Q: What does hybrid DFT (HSE06) give for Mo at the Zr position in zircon (ZrSiO$_{4}$)?
A: The E$_{ZPL}$ (electron capture, initial charge +1) is 3.54 eV, the structural relaxation energy after a defect of charge +1 captures an electron is 1.62 eV, the ⟨ħω⟩ (e⁻ capture, initial q = +1) is 64 meV, the S (Huang–Rhys, lower bound) for e⁻ capture at q = +1 is 25.2, the classical barrier height E$_{b}$ for radiationless electron capture at defect charge +1 is 0.57 eV and the emission maximum assuming radiative electron capture by a center of charge +1 is 1.92 eV.

Task: estimate the r2SCAN+rVV10 with HSE06 band edges result for Bi at the Se position in α-As$_{2}$Se$_{3}$ (4e Wyckoff site, 2 As neighbours, mean distance 2.45 Å) (remark: this method missed its lab check on levels).
Answer: zero-phonon line for hole capture in charge state -1 1.10 eV, relaxation energy for hole capture in charge state -1 0.13 eV, mean energy of the phonons coupled to hole capture by a centre of charge -1 20 meV, lower bound on the Huang–Rhys factor S for hole capture in charge state -1 6.6, classical activation barrier to radiationless hole capture at a centre of charge -1 1.79 eV and spectral width of the emission at T = 300 K (h⁺ capture, initial q = -1) 0.20 eV

Task: estimate the r2SCAN with HSE06 band edges result for Be on C's site in Si2CN4 (space group Aea2).
Answer: zero-phonon line for hole capture in charge state -2 3.14 eV, relaxation energy for hole capture in charge state -2 0.88 eV, mean energy of the phonons coupled to hole capture by a centre of charge -2 68 meV, classical activation barrier to radiationless hole capture at a centre of charge -2 1.44 eV and spectral width of the emission at T = 300 K (h⁺ capture, initial q = -2) 0.62 eV

Q: What does hybrid DFT (HSE06) give for vanadium at the Al position in ordered AlSb$_{0.5}$As$_{0.5}$ (space group #115) (chemically ordered alloy) (remark: this method missed its lab check on levels)?
A: The zero-phonon line for hole capture in charge state -1 is 0.98 eV, the relaxation energy for hole capture in charge state -1 is 0.20 eV, the mean energy of the phonons coupled to hole capture by a centre of charge -1 is 27 meV, the lower bound on the Huang–Rhys factor S for hole capture in charge state -1 is 7.2, the classical activation barrier to radiationless hole capture at a centre of charge -1 is 0.78 eV and the photoluminescence peak energy for radiative recombination of a valence-band hole with the defect in charge state -1 is 0.78 eV.

Q: What does r2SCAN with HSE06 band edges give for Ir at the Pb position in tetragonal PbTiO$_{3}$ (space group #99)?
A: The E$_{ZPL}$ (electron capture, initial charge 0) is 1.77 eV, the structural relaxation energy after a defect of charge 0 captures an electron is 0.80 eV, the ⟨ħω⟩ (e⁻ capture, initial q = 0) is 61 meV, the S (Huang–Rhys, lower bound) for e⁻ capture at q = 0 is 13.1, the classical barrier height E$_{b}$ for radiationless electron capture at defect charge 0 is 0.30 eV and the PL FWHM (300 K, electron capture, initial charge 0) is 0.57 eV.

Task: estimate the r2SCAN with HSE06 band edges result for Re at the Ga position in zinc-blende GaP.
Answer: zero-phonon line for hole capture in charge state -1 1.73 eV, relaxation energy for hole capture in charge state -1 0.17 eV, mean energy of the phonons coupled to hole capture by a centre of charge -1 31 meV, lower bound on the Huang–Rhys factor S for hole capture in charge state -1 5.3, classical activation barrier to radiationless hole capture at a centre of charge -1 3.69 eV and spectral width of the emission at T = 300 K (h⁺ capture, initial q = -1) 0.23 eV

Q: What does r2SCAN with HSE06 band edges give for Ir at the Mg position in tetragonal MgF$_{2}$?
A: The zero-phonon line for hole capture in charge state 0 is 5.63 eV, the relaxation energy for hole capture in charge state 0 is 2.38 eV, the mean energy of the phonons coupled to hole capture by a centre of charge 0 is 50 meV, the lower bound on the Huang–Rhys factor S for hole capture in charge state 0 is 48.1, the classical activation barrier to radiationless hole capture at a centre of charge 0 is 1.11 eV and the spectral width of the emission at T = 300 K (h⁺ capture, initial q = 0) is 0.94 eV.

Task: estimate the DD-RSH-CAM result for the Ni interstitial in bixbyite Dy$_{2}$O$_{3}$ (remark: a lower state may be missing; this method missed its lab check on levels).
Answer: zero-phonon line for hole capture in charge state +1 4.79 eV, relaxation energy for hole capture in charge state +1 1.96 eV, photoluminescence peak energy for radiative recombination of a valence-band hole with the defect in charge state +1 2.84 eV and spectral width of the emission at T = 300 K (h⁺ capture, initial q = +1) 0.83 eV

Q: What does r2SCAN with HSE06 band edges give for Cd at the Hf position in ordered Hf$_{0.5}$Zr$_{0.5}$O$_{2}$ (space group #4) (chemically ordered alloy) (remark: a charge may not be stable)?
A: The E$_{ZPL}$ (electron capture, initial charge -1) is 4.58 eV, the structural relaxation energy after a defect of charge -1 captures an electron is 0.52 eV, the ⟨ħω⟩ (e⁻ capture, initial q = -1) is 59 meV, the S (Huang–Rhys, lower bound) for e⁻ capture at q = -1 is 8.9, the classical barrier height E$_{b}$ for radiationless electron capture at defect charge -1 is 7.85 eV and the PL FWHM (300 K, electron capture, initial charge -1) is 0.46 eV.

Task: estimate the DD-RSH-CAM result for Hf at the Zn position in ordered Mg$_{0.125}$Zn$_{0.875}$Se (space group #216) (ordered alloy, Wyckoff position 4b, coordinated by 4 Se at an average distance of 2.47 Å) (remark: a lower state may be missing).
Answer: zero-phonon line for hole capture in charge state +1 2.03 eV, relaxation energy for hole capture in charge state +1 0.31 eV, mean energy of the phonons coupled to hole capture by a centre of charge +1 26 meV, lower bound on the Huang–Rhys factor S for hole capture in charge state +1 11.8, classical activation barrier to radiationless hole capture at a centre of charge +1 2.42 eV and photoluminescence peak energy for radiative recombination of a valence-band hole with the defect in charge state +1 1.72 eV

Task: estimate the DD-RSH-CAM result for Li at the Sc position in C-type Sc$_{2}$O$_{3}$ (site 8a, first coordination shell 6 × O, average site–O distance 2.12 Å).
Answer: E$_{ZPL}$ (electron capture, initial charge -1) 5.08 eV, structural relaxation energy after a defect of charge -1 captures an electron 1.42 eV, ⟨ħω⟩ (e⁻ capture, initial q = -1) 61 meV, S (Huang–Rhys, lower bound) for e⁻ capture at q = -1 23.3, classical barrier height E$_{b}$ for radiationless electron capture at defect charge -1 2.35 eV and emission maximum assuming radiative electron capture by a center of charge -1 3.66 eV

Task: estimate the DD-RSH-CAM result for Te at the S position in ordered ZnSe$_{0.25}$S$_{0.75}$ (space group #215) (chemically ordered alloy) (remark: a charge may not be stable; not converged with the cell's size).
Answer: E$_{ZPL}$ (electron capture, initial charge +1) 3.35 eV, structural relaxation energy after a defect of charge +1 captures an electron 0.48 eV, ⟨ħω⟩ (e⁻ capture, initial q = +1) 23 meV, S (Huang–Rhys, lower bound) for e⁻ capture at q = +1 20.7, classical barrier height E$_{b}$ for radiationless electron capture at defect charge +1 4.29 eV and emission maximum assuming radiative electron capture by a center of charge +1 2.87 eV

Task: estimate the r2SCAN with HSE06 band edges result for Sb on Al's site in InAlP2 (space group P-4m2).
Answer: zero-phonon line for hole capture in charge state 0 1.27 eV, relaxation energy for hole capture in charge state 0 0.25 eV, mean energy of the phonons coupled to hole capture by a centre of charge 0 28 meV, classical activation barrier to radiationless hole capture at a centre of charge 0 1.05 eV and spectral width of the emission at T = 300 K (h⁺ capture, initial q = 0) 0.28 eV

Task: estimate the r2SCAN+rVV10 with HSE06 band edges result for B at the Mo position in α-MoO$_{3}$ (space group #62).
Answer: zero-phonon line for hole capture in charge state 0 2.00 eV

Q: What does r2SCAN with HSE06 band edges give for Nb at the Al position in Al$_{7}$BN$_{8}$ (space group #8) (ordered alloy, Wyckoff position 4b, coordinated by 4 N at an average distance of 1.90 Å)?
A: The zero-phonon line for hole capture in charge state +1 is 2.95 eV, the relaxation energy for hole capture in charge state +1 is 1.16 eV, the mean energy of the phonons coupled to hole capture by a centre of charge +1 is 69 meV, the lower bound on the Huang–Rhys factor S for hole capture in charge state +1 is 16.8, the classical activation barrier to radiationless hole capture at a centre of charge +1 is 0.69 eV and the spectral width of the emission at T = 300 K (h⁺ capture, initial q = +1) is 0.71 eV.

Q: What does DD-RSH-CAM give for the Zn interstitial in ordered AlSb$_{0.125}$As$_{0.875}$ (space group #216) (chemically ordered alloy) (remark: a lower state may be missing; this method missed its lab check on levels)?
A: The zero-phonon line for hole capture in charge state +1 is 1.03 eV, the relaxation energy for hole capture in charge state +1 is 0.48 eV, the photoluminescence peak energy for radiative recombination of a valence-band hole with the defect in charge state +1 is 0.55 eV and the spectral width of the emission at T = 300 K (h⁺ capture, initial q = +1) is 0.38 eV.

Task: estimate the hybrid DFT (HSE06) result for Re at the Ge position in cristobalite-like GeSe$_{2}$ (space group #122).
Answer: E$_{ZPL}$ (electron capture, initial charge +1) 1.59 eV, structural relaxation energy after a defect of charge +1 captures an electron 0.24 eV, ⟨ħω⟩ (e⁻ capture, initial q = +1) 26 meV, S (Huang–Rhys, lower bound) for e⁻ capture at q = +1 9.2, classical barrier height E$_{b}$ for radiationless electron capture at defect charge +1 1.92 eV and emission maximum assuming radiative electron capture by a center of charge +1 1.35 eV

Q: What does r2SCAN+rVV10 with HSE06 band edges give for Cu on Ge's site in Ge4SeS3 (space group P-1) (an ordered alloy, on the 2i site with 2 S + 1 Se neighbours at a mean 2.48 Å) (remark: this method missed its lab check on levels)?
A: The zero-phonon line for hole capture in charge state -3 is 1.08 eV, the relaxation energy for hole capture in charge state -3 is 0.26 eV, the mean energy of the phonons coupled to hole capture by a centre of charge -3 is 17 meV, the lower bound on the Huang–Rhys factor S for hole capture in charge state -3 is 15.7, the classical activation barrier to radiationless hole capture at a centre of charge -3 is 0.66 eV and the spectral width of the emission at T = 300 K (h⁺ capture, initial q = -3) is 0.28 eV.

Task: estimate the DD-RSH-CAM result for C on Al's site in Ga7AlAs8 (space group F-43m) (an ordered alloy) (remark: this method missed its lab check on levels).
Answer: zero-phonon line for hole capture in charge state 0 1.14 eV, relaxation energy for hole capture in charge state 0 0.12 eV, mean energy of the phonons coupled to hole capture by a centre of charge 0 29 meV, lower bound on the Huang–Rhys factor S for hole capture in charge state 0 4.2, classical activation barrier to radiationless hole capture at a centre of charge 0 2.18 eV and photoluminescence peak energy for radiative recombination of a valence-band hole with the defect in charge state 0 1.02 eV

Task: estimate the r2SCAN with HSE06 band edges result for Bi at the Nb position in trigonal LiNbO$_{3}$.
Answer: zero-phonon line for hole capture in charge state -2 2.68 eV, relaxation energy for hole capture in charge state -2 0.75 eV, mean energy of the phonons coupled to hole capture by a centre of charge -2 79 meV, lower bound on the Huang–Rhys factor S for hole capture in charge state -2 9.5, classical activation barrier to radiationless hole capture at a centre of charge -2 1.24 eV and spectral width of the emission at T = 300 K (h⁺ capture, initial q = -2) 0.60 eV

Task: estimate the hybrid DFT (HSE06) result for Pt at the Ti position in rhombohedral BaTiO$_{3}$ (remark: a charge may not be stable).
Answer: zero-phonon line for hole capture in charge state -1 2.90 eV, relaxation energy for hole capture in charge state -1 1.36 eV, mean energy of the phonons coupled to hole capture by a centre of charge -1 72 meV, lower bound on the Huang–Rhys factor S for hole capture in charge state -1 18.9, classical activation barrier to radiationless hole capture at a centre of charge -1 0.44 eV and photoluminescence peak energy for radiative recombination of a valence-band hole with the defect in charge state -1 1.54 eV